Computed values

crystal, space group, case, expt., method, result
TlInSe2 (thallium indium diselenide), "R3m, No. 160", "temperature: 600, carriers: electrons, doping: 19", -, AMSET in r²SCAN with spin-orbit coupling, Seebeck coefficient calculated with AMSET at 600 K and an electron concentration of 10¹⁹ cm⁻³ -343 μV/K
RaPt2, "Fd-3m, No. 227", -, -, DFT (r2SCAN), net spin moment 0.00 μB per atom
LuOs2Si2, "I4/mmm, No. 139", -, -, DFT (PBEsol), maximum-to-minimum directional resistivity ratio 1.25; electrical resistivity due to phonon scattering at 300 K along the least resistive direction 15.00 uOhm cm; line resistivity at 8 nm linewidth and 300 K (square cross-section) 23.7 uOhm cm; Drude relaxation time at 300 K 11.6 fs; ħω_p (PBEsol) 4.94 eV; phonon-limited electrical resistivity at 77 K from the Ziman formula 3.01 uOhm cm
BiTeI, P3m1, -, electronic permittivity 19 (in the basal plane), DFT (r2SCAN), ε∞ (r2SCAN) 12.18
beta-tetraphosphorus pentasulfide, -, "gap: HSE06, wavelength: 589, thickness: 500", -, "r²SCAN with independent particles and HSE06's gap, at 589 nm", n at 589 nm (for ħω < direct Eg) 2.46; optical birefringence at λ = 589 nm (provided ħω is below the direct bandgap) 0.243
CrFeAs4, "P2/m, No. 10", -, -, DFT (r2SCAN), heat of formation -0.18 eV atom⁻¹
BaS3 (barium trisulfide), "P2_12_12, No. 18", -, -, "r²SCAN, static, by perturbation theory", maximum static SHG coefficient for parallel polarizations 2.90 pm/V; powder average of the second-order non-linear coefficient d at zero frequency 2.12 pm/V
Cs3InGe3Cl12, "R3m, No. 160", -, -, r²SCAN+rVV10, heat of formation -1.54 eV atom⁻¹
Sc3ZrC3, "R3c, No. 161", -, -, r²SCAN+rVV10, net spin moment 0.00 μB per atom
Li2ZnF4, C2/m, -, -, rev-vdW-DF2, crystallographic density Dx 3.15 g/cc; energy relative to the most stable decomposition products 18 meV atom⁻¹
Cs2Cd2W3O12, "P3, No. 143", -, -, DFT (r2SCAN), calculated Eg^dir 3.33 eV
SrAg2I4, I422, -, -, r²SCAN+rVV10, average volume per atom 34.6 A^3/atom
ScTc2Al, Fm-3m, -, -, DFT (r2SCAN), largest local moment 0.92 Bohr magnetons; saturation magnetisation μ_0M_s 0.00 T; magnitude of the spin polarisation P at the Fermi energy 0.0 %; ferromagnetic stabilization energy relative to the lowest competing magnetic order -12 meV per magnetic atom
HfZrN, "P3m1, No. 156", -, -, DFT (PBE), net spin moment 0.00 μB per atom
BaMgPb, "P4/nmm, No. 129", -, -, r²SCAN+rVV10, net spin moment 0.00 μB per atom
HfTaTl5Te, "P4/nmm, No. 129", -, -, r²SCAN+rVV10, crystallographic density Dx 11.82 g/cc; energy relative to the most stable decomposition products 36 meV atom⁻¹; cohesive energy per atom 3.83 eV atom⁻¹; N(EF) 0.54 per eV per atom
CsLuO2, I-42d, "gap: HSE06, wavelength: 589, thickness: 500", -, DFT (r2SCAN), calculated Kane energy at the minimum direct band gap 0.00 eV
TiTaRu2, "R-3m, No. 166", -, -, DFT (r2SCAN), crystallographic density Dx 11.87 g/cc; cohesive energy per atom 6.91 eV atom⁻¹; N(EF) 0.832 per eV per atom
Sr3Mn4Hg2P6, "C2/m, No. 12", -, -, r²SCAN+rVV10, average volume per atom 21.8 A^3/atom
PdP4S5, "Cm, No. 8", -, -, DFT (r2SCAN), high-frequency dielectric constant ε∞ 6.94
Nb2Pd3S8, "Pbam, No. 55", -, -, DFT (r2SCAN), crystallographic density Dx 4.67 g/cc; energy relative to the most stable decomposition products -17 meV atom⁻¹; cohesive energy per atom 4.58 eV atom⁻¹
NaLiCrO4, "Imma, No. 74", -, -, DFT (r2SCAN), net spin moment 0.00 μB per atom
Ti3P, I-4, -, -, DFT (r2SCAN), spin polarization P of the electric current (P < 0 for minority spin) 0.0 %; minimum plasma frequency over all directions 1.30 eV; ħω_p (largest principal component) 1.68 eV; ρλ product 35.8 10⁻¹⁶ Ω m²; best-axis ρλ product 27.1 10⁻¹⁶ Ω m²; ρ × λ (worst-case axis) 42.7 10⁻¹⁶ Ω m²
YRuB2, "Pnma, No. 62", -, -, "PBEsol, quasi-harmonic to first order", "PBEsol coefficient of linear thermal expansion (CLTE) at 300 K, averaged over the three axes 7.1 ppm/K; average αL (PBEsol, 300–1000 K) 8.4 ppm/K; average Grüneisen parameter at 300 K (PBEsol) 1.54; PBEsol thermal pressure coefficient at 300 K 4.10 MPa/K"